First-principles data

Sr3Lu2Si3O12 (space group Ia-3d) / HSE06 / calculated min. direct gap: 5.22 eV